First-principles data

Within r2SCAN+rVV10, SrNiSb (P6₃/mmc) is found to have an ε2^inter(0.5 eV) of 4.3, an ε2^inter(0.75 eV) of 29, an ε2^inter(1 eV) of 11, an ε2^inter(1.25 eV) of 12, an ε2^inter(1.5 eV) of 8.7 and an ε2^inter(2 eV) of 8.2.
Within r2SCAN meta-GGA, BaMgAu₂Al₂ (P3̄m1) is found to have an ε2^inter(3 eV) of 15 and an ε2^inter(5 eV) of 4.5.
Within r2SCAN meta-GGA, BaPtGa₂ (Cmcm) is found to have an ε2^inter(0.5 eV) of 52, an ε2^inter(0.75 eV) of 25, an ε2^inter(1 eV) of 29, an ε2^inter(1.25 eV) of 30, an ε2^inter(1.5 eV) of 20 and an ε2^inter(2 eV) of 13.
Ni₂InGa₅ (Immm) was studied in r2SCAN meta-GGA, where its ε2^inter(0.5 eV) equals 65, its ε2^inter(0.75 eV) equals 64, its ε2^inter(1 eV) equals 53, its ε2^inter(1.25 eV) equals 41, its ε2^inter(1.5 eV) equals 33 and its ε2^inter(2 eV) equals 28.